Simulation summary

Crystal, Space group, Case, Theory, ΔE_sub [eV]
VTa2NbC4, R-3m, "Mo substituting for Nb, 1 in 4", DFT (PBEsol), 1.29